Q: What does r2SCAN meta-GGA give for Ti2NbO2N3 (space group Cmcm)?
A: The static dielectric constant is 52.6.

Task: estimate the r2SCAN meta-GGA result for BeHfF6 (beryllium hafnium fluoride) (space group C2/c).
Answer: static dielectric constant 5.4

Q: What does r²SCAN+rVV10 give for Cs3BiO4 (space group Pnma)?
A: The static dielectric constant is 8.5.

Q: What does r2SCAN meta-GGA give for NaBi2O2Cl3 (space group I4/mmm)?
A: The static dielectric constant is 43.6.

Task: estimate the r2SCAN meta-GGA result for RbLiSiF6 (space group F-43m).
Answer: static dielectric constant 13.1

Task: estimate the r2SCAN meta-GGA result for MgTaO(PO4)F2 (space group Cmce).
Answer: static dielectric constant 20.8

Task: estimate the r2SCAN meta-GGA result for Sr2TiGeO6 (space group P4/mmm).
Answer: static dielectric constant 54.2

Task: estimate the r2SCAN meta-GGA result for schiavinatoite (NbBO4).
Answer: static dielectric constant 16.8

Q: What does r²SCAN+D4 give for Sb(TeO3)F (space group P21)?
A: The static dielectric constant is 14.8.

Task: estimate the r2SCAN meta-GGA result for AgGaGeSe4 (space group I-4).
Answer: static dielectric constant 9.8

Task: estimate the r2SCAN meta-GGA result for CoAlO3 (space group R-3).
Answer: static dielectric constant 10.4

Q: What does r2SCAN meta-GGA give for magnesium thiocyanate (space group P21/c)?
A: The static dielectric constant is 6.3.

Task: estimate the r2SCAN meta-GGA result for SrBiAlO4 (strontium bismuth aluminum oxide) (space group Cm).
Answer: static dielectric constant 34.9

Q: What does r²SCAN+rVV10 give for ScI3Cl2 (space group C2/c)?
A: The static dielectric constant is 8.9.

Task: estimate the r2SCAN meta-GGA result for chernovite (yttrium arsenate).
Answer: static dielectric constant 9.4

Task: estimate the r²SCAN+rVV10 result for NaTlCl3 (sodium thallium chloride) (space group R3).
Answer: static dielectric constant 8.6

Task: estimate the r2SCAN meta-GGA result for sodium lanthanum sulfide (space group R-3m).
Answer: static dielectric constant 13.9

Task: estimate the r²SCAN+rVV10 result for AcBO3 (space group R3m).
Answer: static dielectric constant 12.9

Task: estimate the r²SCAN+D4 result for matlockite-type bismuth oxide iodide.
Answer: static dielectric constant 62.6

Task: estimate the r²SCAN+rVV10 result for Ca2HgF6 (calcium mercury fluoride) (space group P-3m1).
Answer: static dielectric constant 7.9

Task: estimate the r²SCAN+rVV10 result for SrS4O13 (space group P1).
Answer: static dielectric constant 5.6

Q: What does r²SCAN+rVV10 give for magnesium chlorite (space group P21/c)?
A: The static dielectric constant is 5.0.

Q: What does r²SCAN+rVV10 give for PdSi3P4 (space group I-42m)?
A: The static dielectric constant is 20.0.

Q: What does HSE06 hybrid DFT give for cesium hexafluorogermanate (space group Fm-3m)?
A: The static dielectric constant is 6.0.